KTiZr2O6 in Amm2 / DFT-PBEsol / volume: 13.9 A^3/atom
NaAlHf2O6 in P4/mmm / DFT (LDA) (remark: doubtful: it includes the strain energy of another functional's geometry) / enthalpy of formation: -2.78 eV atom⁻¹
ordered Cd₀.₅Zn₀.₅MnTe₂ in R3m, rhombohedral, uniaxially strained by +1.6% along [11-20] / SCAN / total magnetic moment per atom: 1.25 μB/atom
ordered CuGa₀.₅Al₀.₅Te₂ in I-4, tetragonal, -0.5% equibiaxial strain in (001) / DFT-PBEsol / cell length a: 5.965 Å / c-axis lattice parameter: 12.03 Å / calculated density: 5.698 g/cm3 / nearest-neighbor distance averaged over all atoms: 2.567 Å / shortest Te–X distance (X in the first shell): 2.543 Å / distance from tellurium to the furthest atom in its first coordination sphere: 2.640 Å
ordered CdSn₀.₅Ge₀.₅O₃ in R3, rhombohedral, in the unit cell of Zn₂SnGeO₆ / HSE06@PBE / computed minimum direct energy gap: 2.937 eV
Ca₂LaCP in P4mm, tetragonal, -0.75% equibiaxial strain in (001) / DFT-PBEsol / density of states within about 0.2 eV of the Fermi energy: 0.099 states/eV per atom / elastic strain energy: 0.726 meV per atom / avg. in-plane stress (+ = tension): -0.588 GPa
Au₂Ga in P6₃/mmc, hexagonal / DFT (LDA) (remark: doubtful: it includes the strain energy of another functional's geometry) / enthalpy of formation: -0.08 eV atom⁻¹
ordered GaSe₀.₅S₀.₅, freestanding sheet / DFT (LDA) (remark: doubtful) / CBM depth below vacuum: 3.92 eV